First-principles data

Within MS2, MnP-type NiSi (Pnma, No. 62) (at p = 4 GPa) is found to have a density of states within about 0.2 eV of the Fermi level of 0.257 states/eV per atom.

VHI (P6$_{3}$/mmc, No. 194) (at p = 4 GPa) was studied in PBE, where its magnetic moment equals 1.0 μB per atom.

GaAlP2 (P-4m2) (-2.4% biaxial strain in the (100) plane) was studied in RPBE+D3, where its electron effective mass equals 0.34 electron masses.

Within r2SCAN, ordered Ba$_{0.5}$Sr$_{0.5}$ZrO$_{3}$ (Pmm2, No. 25) is found to have an electron effective mass of 0.59 electron masses.